DFT results

monoclinic GePdSe4 (P2/m, no. 10), +3% biaxial strain in the (100) plane by HSE06+D3(BJ) => N(E) within ~0.2 eV of EF 0.094 states/eV per atom
CdAu5P (P4/mmm) by DFT (LDA) => N(E) within ~0.2 eV of EF 0.361 states/eV per atom
hexagonal Lu3O8 (P-62m, no. 189) by DFT (r2SCAN) (remark: without LO-TO splitting) => maximum zone-center phonon frequency (no LO-TO splitting) 509 cm^-1
tetragonal FeLaSi (P4/nmm, no. 129), +3% biaxial strain in the (100) plane, other dimensions held by DFT-PBEsol => N(E) within ~0.2 eV of EF 0.928 states/eV per atom, ΔE vs. the undeformed cell 15.84 meV/atom, mean in-plane stress σ∥ (positive = tensile) 4.052 GPa
orthorhombic Na3O4Pu (Fmmm, no. 69), +3.6% biaxial strain in the (001) plane, other dimensions held by DFT (r2SCAN) => maximum spin magnetic moment on a single atom 3.452 μ_B
triclinic ordered CrSb0.25P1.75 (P1, no. 1), at 5 GPa by mTASK => N(E) within ~0.4 eV of EF 0.313 states/eV per atom
orthorhombic CoNb5PtRu5 (Imm2, no. 44) by DFT (LDA) (remark: doubtful: it includes the strain energy of another functional's geometry) => E_f -0.23 eV per atom
rhombohedral GeInTe3 (R-3, no. 148), -3% biaxial strain in the (0001) plane by PET-MAD-S 1.6+D3(BJ) (machine-learned potential) => ΔE vs. the undeformed cell 15.70 meV/atom, mean in-plane stress σ∥ (positive = tensile) -2.816 GPa
RbCoBiCl6 (P312), spins ferromagnetic by DFT (r2SCAN) => unit cell dimension a 6.730 Å, unit cell dimension c 7.214 Å, calculated density 3.322 g/cm^3, average distance from each atom to its closest neighbor 2.572 Å
CaAu2GeS2Se2 (C2), -1.2% biaxial strain in the (100) plane by MACE-MPA-0+D3(BJ) (machine-learned potential) => atomic volume 24.2 A^3/atom
LuNi2 Laves phase (Fd-3m) by SevenNet-l3i5 (machine-learned potential) (remark: without LO-TO splitting) => maximum zone-center phonon frequency (no LO-TO splitting) 292 cm^-1
Pt5ZnAl2 (Cmmm) by DFT-PBEsol => N(E) within ~0.2 eV of EF 0.162 states/eV per atom
orthorhombic AlF5Ta (Immm, no. 71) by DFT (LDA) (remark: doubtful: a missing or small moment may come from starting with too little spin, or none) => calculated band gap Eg 0.00 eV
monoclinic PdTe5 (C2/m, no. 12) by DFT (r2SCAN) => unit cell dimension a 7.972 Å, lattice parameter b 4.104 Å, unit cell dimension c 10.97 Å, calculated density 6.896 g/cm^3, average distance from each atom to its closest neighbor 2.812 Å, conventional-cell β 93.23 degrees
cubic Cu2LuMg (Fm-3m, no. 225) by WC => N(E) within ~0.2 eV of EF 0.685 states/eV per atom, average vF 5.353 10⁵ m/s
BaCu2O2 (I41/amd), +1.5% biaxial strain in the (110) plane by PET-OMAD-S (machine-learned potential) => ΔE vs. the undeformed cell 2.446 meV/atom, mean in-plane stress σ∥ (positive = tensile) 1.482 GPa